Calculated properties

When tetragonal Ag-Ni-Rh-Al compound Ag2NiRhAl2 (P4mm) (under 5 GPa pressure) is calculated with DFT (PBEsol), the DOS near EF (about ±0.4 eV) is 0.582 states/eV per atom.

When triclinic C4N5O3 (P-1) (under 4.5 GPa pressure) is calculated with rVV10, the DOS near EF (about ±0.4 eV) is 0.201 states/eV per atom.

We ran LAK on trigonal In4Ga2N3As3 (P3m1) and found that its DOS near EF (about ±0.4 eV) is 0.108 states/eV per atom.

We ran DFT (r2SCAN) on tetragonal Fe-Ni-Zn compound FeNi9Zn2 (P4/mmm) and found that its DOS near EF (about ±0.4 eV) is 0.735 states/eV per atom, its spin polarization P close to the Fermi level is -50.35 % and its largest on-site spin moment is 3.083 μB.

When rhombohedral FePdSe4 (iron palladium selenide) (R-3) is calculated with hybrid DFT (HSE06), the DOS near EF (about ±0.4 eV) is 0.379 states/eV per atom.

We ran OFR2 on trigonal BaMoAsO6 (P312) and found that its DOS near EF (about ±0.4 eV) is 0.109 states/eV per atom, its spin polarization P close to the Fermi level is 47.54 % and its largest on-site spin moment is 0.727 μB.

When Sn2CdS3 (I4/mmm) (I4/mmm order) is calculated with OFR2, the DOS near EF (about ±0.4 eV) is 0.072 states/eV per atom.

We ran DFT (r2SCAN) on monoclinic Mn8P2Sb5As (Cm) and found that its DOS near EF (about ±0.4 eV) is 0.532 states/eV per atom, its spin polarization P close to the Fermi level is -15.26 % and its largest on-site spin moment is 2.846 μB.

When triclinic Rh-Cu-Ni-Ru compound Rh4Cu6NiRu (P-1) is calculated with DFT (PBEsol), the DOS near EF (about ±0.4 eV) is 1.052 states/eV per atom.

We ran WC on Zr2MnCu (Immm) and found that its DOS near EF (about ±0.4 eV) is 0.909 states/eV per atom.

We ran hybrid DFT (HSE06) on Ba3HfZr2As6 (C2/m) and found that its DOS near EF (about ±0.4 eV) is 0.113 states/eV per atom.

We ran DFT (PBEsol) on tetragonal SrRhAg2F8 (strontium rhodium silver fluoride) (I-4m2) and found that its DOS near EF (about ±0.4 eV) is 0.401 states/eV per atom, its spin polarization P close to the Fermi level is 69.39 % and its largest on-site spin moment is 0.766 μB.

When HfMo2CrN4 (P3m1) is calculated with MGGAC, the DOS near EF (about ±0.4 eV) is 0.337 states/eV per atom, the spin polarization P close to the Fermi level is 4.28 % and the largest on-site spin moment is 2.624 μB.

We ran rev-vdW-DF2 on SnTi3Se6Te2 (P3m1) (at 4.5 GPa) and found that its DOS near EF (about ±0.4 eV) is 0.473 states/eV per atom.

We ran AM05 on rhombohedral La3In3ZrTe8 (lanthanum indium zirconium telluride) (R-3m) (constrained to the Y3In3ZrTe8 lattice) and found that its DOS near EF (about ±0.4 eV) is 0.142 states/eV per atom.

When cubic Ni4AgSe8 (nickel silver selenide) (F-43m) (uniaxial strain ε = +2.4% along [111]) is calculated with DFT-LDA, the DOS near EF (about ±0.4 eV) is 0.624 states/eV per atom, the E_strain is 2.062 meV atom⁻¹ and the uniaxial stress (tension positive) is 1.362 GPa.